First-principles data

RuGe2 in I4/mmm, tetragonal by PBEsol => net magnetization 0.08 μB per atom